Computed values

Formula & Case & Theory & Remark & Reaction barrier measured from the adsorbed initial state [eV] & ΔE‡ measured from the separated reactants [eV] & Backward activation energy Ea,b (adsorbed products as reference) [eV] & Overall activation energy (maximum energy rise from any state to any later state, desorption included) [eV] \\
\hline
α-cristobalite SiO2(101) with 4.9 single silanols per nm² & etch step (*O)SiF3 + HF(g) + MeOH(g) → *OH + CH3OH(g) + SiF4(g) (HF breaking the last Si-O back bond, with MeOH as the proton's relay; once the site has reacted with 2 HF), 1.63 nm² cell & rev-vdW-DF2//r2SCAN+rVV10 & r2SCAN+rVV10 missed its lab check on barriers; the saddle may be that of another motion & 0.62 & -0.63 & 0.56 & 1.14 \\